First-principles data

GeHg$_4$STe$_4$ in I4mm (in the unit cell of Pb$_4$GeSTe$_4$) was studied in DFT (PBEsol), where its nearest-neighbor distance averaged over all atoms equals 2.734 Å and its mean bond length between the Hg site and its 6 nearest neighbours equals 3.125 Å.

Within DFT (r2SCAN), As$_2$BiCa$_4$Mg$_2$Sb in Cm (under uniaxial strain of +1% in the [001] direction, other dimensions fixed) is found to have a nearest-neighbor distance averaged over all atoms of 2.836 Å, a shortest Bi–neighbor distance in the first coordination shell of 2.960 Å and a maximum distance from Bi to its first-shell neighbors of 3.313 Å.

Within DFT (r2SCAN), Ge$_3$Si in P3m1 ((0001) biaxial strain, ε$_∥$ = +3%, ε$_⊥$ = 0) is found to have a nearest-neighbor distance averaged over all atoms of 2.456 Å, a shortest Si–neighbor distance in the first coordination shell of 2.418 Å and a maximum distance from Si to its first-shell neighbors of 2.461 Å.

In3Ga2P2As3 in Imm2 (-3.6% biaxial strain in the (010) plane, other dimensions held) was studied in hybrid DFT (HSE06), where its nearest-neighbor distance averaged over all atoms equals 2.445 Å, its shortest P–neighbor distance in the first coordination shell equals 2.350 Å and its maximum distance from P to its first-shell neighbors equals 2.501 Å.

Within hybrid DFT (HSE06), InAl3PAs3 in Pmm2 (-2.4% uniaxial strain along [001], other dimensions held) is found to have a nearest-neighbor distance averaged over all atoms of 2.437 Å, a shortest In–neighbor distance in the first coordination shell of 2.578 Å and a maximum distance from In to its first-shell neighbors of 2.580 Å.

AlLu$_4$Mg$_3$ in P4/mmm ((001) biaxial strain, ε$_∥$ = +2.4%, ε$_⊥$ = 0) was studied in DFT (r2SCAN), where its nearest-neighbor distance averaged over all atoms equals 3.204 Å, its shortest Mg–neighbor distance in the first coordination shell equals 3.245 Å and its maximum distance from Mg to its first-shell neighbors equals 3.790 Å.

BaO$_5$PbZr in C2/c ((100) biaxial strain, ε$_∥$ = +1%, ε$_⊥$ = 0) was studied in hybrid DFT (HSE06), where its nearest-neighbor distance averaged over all atoms equals 2.132 Å, its shortest Pb–neighbor distance in the first coordination shell equals 2.046 Å and its maximum distance from Pb to its first-shell neighbors equals 2.055 Å.

La8As4Sb3P in I4/mmm (+4.5% uniaxial strain along [001], other dimensions held) was studied in DFT (r2SCAN), where its nearest-neighbor distance averaged over all atoms equals 3.137 Å, its shortest P–neighbor distance in the first coordination shell equals 3.066 Å and its maximum distance from P to its first-shell neighbors equals 3.244 Å.

Al$_4$TaZr in F$\bar{4}$3m (in the unit cell of HfZrAl$_4$) was studied in DFT (r2SCAN), where its nearest-neighbor distance averaged over all atoms equals 2.788 Å and its mean bond length between the Ta site and its 16 nearest neighbours equals 3.127 Å.

Within r2SCAN+D3(BJ), AgO$_5$Te$_2$ in C2/c (in the unit cell of AgSe$_2$O$_5$) is found to have a nearest-neighbor distance averaged over all atoms of 1.921 Å and a mean bond length between the Te site and its 3 nearest neighbours of 1.904 Å.

Within rev-vdW-DF2, H$_2$IRb in Pmmn (remark: doubtful) is found to have a nearest-neighbor distance averaged over all atoms of 2.013 Å, a unit-cell parameter c of 8.532 Å and a mean bond length between the Rb site and its 2 nearest neighbours of 3.323 Å.

Co$_2$PbSn$_3$ in Fmm2 (in the unit cell of Rh$_2$Sn$_3$Pb) was studied in DFT (r2SCAN), where its nearest-neighbor distance averaged over all atoms equals 2.782 Å and its mean bond length between the Co site and its 10 nearest neighbours equals 2.828 Å.

Ag$_4$C$_4$N$_4$STe$_3$ in Pm ((001) biaxial strain, ε$_∥$ = +4.5%, ε$_⊥$ = 0) was studied in DFT (PBEsol), where its nearest-neighbor distance averaged over all atoms equals 1.615 Å, its shortest Ag–neighbor distance in the first coordination shell equals 2.167 Å and its maximum distance from Ag to its first-shell neighbors equals 2.182 Å.

Within DFT (r2SCAN), CuPtScSn in F$\bar{4}$3m (in the unit cell of ScPtCuGa) is found to have a nearest-neighbor distance averaged over all atoms of 2.713 Å and a mean bond length between the Sn site and its 8 nearest neighbours of 2.713 Å.

Within DFT (r2SCAN), PtSi$_4$Ti$_3$ in Pm (under uniaxial strain of +1.5% in the [001] direction, other dimensions fixed) is found to have a nearest-neighbor distance averaged over all atoms of 2.470 Å, a shortest Si–neighbor distance in the first coordination shell of 2.427 Å and a maximum distance from Si to its first-shell neighbors of 2.911 Å.

Sn3S2Te in Immm (on the lattice of Pb3S2Te) was studied in DFT (r2SCAN), where its nearest-neighbor distance averaged over all atoms equals 2.995 Å and its mean bond length between the Sn site and its 6 nearest neighbours equals 3.090 Å.

PS$_2$ in C2/m (in the unit cell of AsS$_2$) was studied in HSE06+D3, where its nearest-neighbor distance averaged over all atoms equals 2.067 Å and its first-shell ⟨d⟩ at the P site equals 2.073 Å.

Within DFT (r2SCAN), Ba$_2$P$_3$Pd$_2$Pt$_2$ in I$\bar{4}$m2 (in the unit cell of Ca$_2$Pt$_2$Pd$_2$P$_3$) is found to have a nearest-neighbor distance averaged over all atoms of 2.525 Å and a mean bond length between the Ba site and its 15 nearest neighbours of 3.163 Å.

GeHfPt in Pnma ((010) biaxial strain, ε$_∥$ = +1.5%, ε$_⊥$ = 0) was studied in DFT (r2SCAN), where its nearest-neighbor distance averaged over all atoms equals 2.618 Å, its shortest Hf–neighbor distance in the first coordination shell equals 2.777 Å and its maximum distance from Hf to its first-shell neighbors equals 3.526 Å.

Fe2PdNi5 in Pbam (+1% biaxial strain in the (001) plane, other dimensions held) was studied in DFT (PBEsol), where its nearest-neighbor distance averaged over all atoms equals 2.469 Å, its shortest Fe–neighbor distance in the first coordination shell equals 2.446 Å and its maximum distance from Fe to its first-shell neighbors equals 2.641 Å.

CaHMgP in R$\bar{3}$m ((0001) biaxial strain, ε$_∥$ = +2%, ε$_⊥$ = 0) was studied in hybrid DFT (HSE06), where its nearest-neighbor distance averaged over all atoms equals 2.288 Å, its shortest P–neighbor distance in the first coordination shell equals 2.557 Å and its maximum distance from P to its first-shell neighbors equals 2.557 Å.

MnTe$_4$Zr in P$\bar{3}$m1 (in the unit cell of TiMnTe$_4$) was studied in r2SCAN+rVV10, where its nearest-neighbor distance averaged over all atoms equals 2.783 Å and its mean bond length between the Zr site and its 6 nearest neighbours equals 2.879 Å.

AlNi$_4$W in F$\bar{4}$3m (in the unit cell of WMn$_4$Al) was studied in DFT (PBEsol), where its nearest-neighbor distance averaged over all atoms equals 2.454 Å and its mean bond length between the Ni site and its 6 nearest neighbours equals 2.324 Å.

ScNb2Al4 in I4/mmm (on the lattice of LuNb2Al4) was studied in DFT (PBEsol), where its nearest-neighbor distance averaged over all atoms equals 2.721 Å and its mean bond length between the Sc site and its 20 nearest neighbours equals 3.367 Å.